DFT results

compound & space group & theory & remark & E_f [eV atom⁻¹] \\
\hline
Y2Co2RhSn & C2/m & vdW-DF-cx & doubtful: it includes the strain energy of another functional's geometry & -0.46 \\
ordered GaP0.875As0.125 & R3m & r²SCAN+D4 & doubtful: it includes the strain energy of another functional's geometry & -0.51 \\
BaCuAl2 & R-3m & MS2 & doubtful: it includes the strain energy of another functional's geometry & -0.20 \\
Pd3NiSi2 & P-4m2 & LDA & - & -0.58 \\
Ge3Pb3C2 & R3m & HSE06 & - & 0.62 \\
Al2B2N2SbAs & Cm & r2SCAN & - & -0.44 \\
Ti2Al & Cmcm & r²SCAN+D3(BJ) & - & -0.34 \\
TiIrRuSn & I-4m2 & SevenNet-0 (machine-learned potential) & doubtful: it relaxed to a cell whose proportions differ from the given one's by over 8% & -0.56 \\
Ga5N4Sb & R3m & r²SCAN+SOC & - & -0.40 \\
KLiPdO2 & C2/m & LDA & doubtful: it includes the strain energy of another functional's geometry & -1.28 \\
Ti3RhNi2 & P4/mmm & SevenNet-l3i5 (machine-learned potential) & - & -0.55 \\
Sc2S & P-3m1 & LAK & - & -1.34 \\
BaCa4Mg & P4/mmm & GAM & - & 0.02 \\
MoPt2-type CrNi2 & - & r²SCAN+rVV10 & - & 0.10 \\
Au2Ag8InSn & Cm & r2SCAN & - & -0.02 \\
ordered Hf0.75Zr0.25Ta0.5Nb0.5Ge & C2 & HSE06 & - & -0.73 \\